{"compound": "triclinic Cr3P4O14", "space_group": "P-1", "method": "r2SCAN+U", "elastic modulus c44 [GPa]": 81.7, "elastic modulus c55 [GPa]": 63.6, "elastic modulus c66 [GPa]": 81.2, "elastic modulus c14 [GPa]": -3.7, "elastic modulus c15 [GPa]": 4.3, "elastic modulus c16 [GPa]": -12.3}
{"compound": "triclinic W2CuSmO8", "space_group": "P-1", "method": "r2SCAN", "elastic modulus c44 [GPa]": 47.7, "elastic modulus c55 [GPa]": 44.1, "elastic modulus c66 [GPa]": 41.6, "elastic modulus c14 [GPa]": 10.0, "elastic modulus c15 [GPa]": 18.1, "elastic modulus c16 [GPa]": 17.0}
{"compound": "Cu2ZrTe2S", "space_group": "C2/m", "method": "r2SCAN", "elastic modulus c46 [GPa]": 1.4}
{"compound": "monoclinic C4H11NO2", "space_group": "P21/c", "method": "r2SCAN+rVV10", "elastic modulus c11 [GPa]": 20.5, "elastic modulus c12 [GPa]": 9.4, "elastic modulus c13 [GPa]": 16.0, "elastic modulus c22 [GPa]": 20.5, "elastic modulus c23 [GPa]": 13.3, "elastic modulus c33 [GPa]": 31.1}
{"compound": "tetragonal Al6PdY", "space_group": "P4/mmm", "method": "r2SCAN", "elastic modulus c11 [GPa]": 160, "elastic modulus c12 [GPa]": 45.7, "elastic modulus c13 [GPa]": 74.4, "elastic modulus c33 [GPa]": 142, "elastic modulus c44 [GPa]": 62.5, "elastic modulus c66 [GPa]": 47.0}
{"compound": "Ba4MgIn2", "space_group": "R-3m", "method": "r2SCAN", "elastic modulus c11 [GPa]": 32.9, "elastic modulus c12 [GPa]": 14.9, "elastic modulus c13 [GPa]": 7.2, "elastic modulus c33 [GPa]": 34.4, "elastic modulus c44 [GPa]": 9.8, "elastic modulus c14 [GPa]": -3.1}
{"compound": "tetragonal Hf2La2O5Se2", "space_group": "I4/mmm", "method": "r2SCAN", "elastic modulus c11 [GPa]": 226, "elastic modulus c12 [GPa]": 71.7, "elastic modulus c13 [GPa]": 76.6, "elastic modulus c33 [GPa]": 138, "elastic modulus c44 [GPa]": 38.6, "elastic modulus c66 [GPa]": 92.7}
{"compound": "C16H39NaO6Si3", "space_group": "R3", "method": "r2SCAN+rVV10", "elastic modulus c15 [GPa]": 0.0}
{"compound": "monoclinic Sc2Te3", "space_group": "C2/m", "method": "r2SCAN+rVV10", "elastic modulus c44 [GPa]": 28.8, "elastic modulus c55 [GPa]": 30.1, "elastic modulus c66 [GPa]": 29.2, "elastic modulus c15 [GPa]": -6.0, "elastic modulus c25 [GPa]": 5.8, "elastic modulus c35 [GPa]": -0.2}
{"compound": "tetragonal SnAlHf6", "space_group": "P4/mmm", "method": "r2SCAN", "elastic modulus c11 [GPa]": 145, "elastic modulus c12 [GPa]": 95.4, "elastic modulus c13 [GPa]": 101, "elastic modulus c33 [GPa]": 150, "elastic modulus c44 [GPa]": 87.9, "elastic modulus c66 [GPa]": 95.2}
{"compound": "monoclinic Sn3MgSr3", "space_group": "C2/m", "method": "r2SCAN", "elastic modulus c44 [GPa]": 29.3, "elastic modulus c55 [GPa]": 28.1, "elastic modulus c66 [GPa]": 25.9, "elastic modulus c15 [GPa]": -1.6, "elastic modulus c25 [GPa]": 2.5, "elastic modulus c35 [GPa]": -1.5}
{"compound": "orthorhombic NiMg5Nd", "space_group": "Cmcm", "method": "r2SCAN", "elastic modulus c44 [GPa]": 24.2, "elastic modulus c55 [GPa]": 50.7, "elastic modulus c66 [GPa]": 33.7}
{"compound": "type III GdKP4O12", "method": "r2SCAN", "elastic modulus c11 [GPa]": 99.5, "elastic modulus c12 [GPa]": 19.0, "elastic modulus c13 [GPa]": 37.2, "elastic modulus c22 [GPa]": 97.0, "elastic modulus c23 [GPa]": 32.9, "elastic modulus c33 [GPa]": 110}
{"compound": "GdOCl", "space_group": "P4/nmm", "method": "r2SCAN", "elastic modulus c11 [GPa]": 164, "elastic modulus c12 [GPa]": 55.7, "elastic modulus c13 [GPa]": 61.0, "elastic modulus c33 [GPa]": 83.5, "elastic modulus c44 [GPa]": 34.4, "elastic modulus c66 [GPa]": 66.9}
{"compound": "Ag10Si4O13", "space_group": "P-1", "method": "r2SCAN", "elastic modulus c11 [GPa]": 110, "elastic modulus c12 [GPa]": 72.5, "elastic modulus c13 [GPa]": 65.5, "elastic modulus c22 [GPa]": 81.8, "elastic modulus c23 [GPa]": 55.5, "elastic modulus c33 [GPa]": 113}
{"compound": "monoclinic V3Ca2O8", "space_group": "C2/m", "method": "r2SCAN+U", "elastic modulus c44 [GPa]": 79.1, "elastic modulus c55 [GPa]": 68.9, "elastic modulus c66 [GPa]": 35.5, "elastic modulus c15 [GPa]": 5.0, "elastic modulus c25 [GPa]": 0.8, "elastic modulus c35 [GPa]": -16.8}